Formula  System  Method  Remark  Ta character at the bottom of the conduction band [%]  Exchange splitting of the conduction band minimum (minority minus majority spin) [eV]
HfS2 (P-3m1) with Ta on 4.17% of the Hf sites (6.2×10²⁰ cm⁻³)  bulk layered crystal, periodic array of neutral dopants, at the undoped r2SCAN+rVV10 lattice, site symmetry -3m, no spin-orbit coupling  LAK on r2SCAN+rVV10 geometries  not checked against measurements; another form is close in energy, and other methods may prefer it  12  0.029